crystal, symmetry, theory, remark, formation enthalpy [eV per atom]
CsYMnBr6, P312, HSE, -, -1.90
Mn5Ti3V4Zr4, "I4mm, no. 107", N12, doubtful: it includes the strain energy of another functional's geometry, 0.00